Computed values

Within PBE+D3(BJ), an ultrathin sheet of ordered ZrS0.5Se1.5 is found to have a computed minimum direct band gap of 0.361 eV.
barium chromium antimonide (BaCrSb2) (I4/mmm, tetragonal) (+0.8% [001] uniaxial strain) was studied in GGA-PBEsol, where its electronic density of states near the Fermi level (within about 0.2 eV) equals 0.726 states/eV per atom, its largest local spin magnetic moment μ_spin equals 3.094 Bohr magnetons, its E_strain equals 0.170 meV/atom and its axial stress under uniaxial loading (tensile positive) equals 0.330 GPa.
ordered SnS0.25Se0.75 (Pm, monoclinic) (+2% [001] uniaxial strain) was studied in rev-vdW-DF2, where its lattice parameter along the a axis equals 4.415 Å, its length of lattice vector b equals 4.154 Å, its cell parameter along the c axis equals 11.82 Å, its mass density equals 5.699 g/cm³, its average nearest-neighbor distance ⟨dNN⟩ equals 2.744 Å and its minimum first-shell coordination distance d_min of Sn equals 2.642 Å.
An ultrathin sheet of ordered MoTe1.5S0.5 (biaxial strain ε∥ = +1.2%) was studied in DFT-LDA (remark: without LO-TO splitting), where its highest optical phonon frequency at Γ equals 380 1/cm.